1. TlMoO2F3 [Imma]: r2SCAN+SOC valence spin splitting 0.00 meV, valence spin splitting coefficient α 0.00 eV Å, conduction spin splitting 0.00 meV, conduction spin splitting coefficient α 0.00 eV Å
2. Na2Tl3GaBr6 [C2/m]: r2SCAN+SOC valence spin splitting 0.00 meV, valence spin splitting coefficient α 0.00 eV Å, conduction spin splitting 0.00 meV, conduction spin splitting coefficient α 0.00 eV Å
3. C23H18Ag2N12 [P1]: r2SCAN+SOC valence spin splitting 0.00 meV, conduction spin splitting 0.00 meV
4. BaAgScTe2Se [Cmcm]: r2SCAN+SOC valence spin splitting 0.00 meV, valence spin splitting coefficient α 0.00 eV Å, conduction spin splitting 0.00 meV, conduction spin splitting coefficient α 0.00 eV Å
5. BaCaPa2O7 [I-4m2]: r2SCAN+SOC valence spin splitting 57 meV, valence spin splitting coefficient α 0.33 eV Å, conduction spin splitting 110 meV
6. GaSnAsO6 [P-31c]: r2SCAN+SOC valence spin splitting 0.00 meV, valence spin splitting coefficient α 0.00 eV Å, conduction spin splitting 0.00 meV, conduction spin splitting coefficient α 0.00 eV Å
7. C14H21NO2S [P1]: r2SCAN+SOC valence spin splitting 0.00 meV, conduction spin splitting 0.00 meV
8. Cs3RbZn2Sn2 [Pm]: r2SCAN+SOC valence spin splitting 0.00 meV, valence spin splitting coefficient α 0.07 eV Å, conduction spin splitting 6 meV, conduction spin splitting coefficient α 0.12 eV Å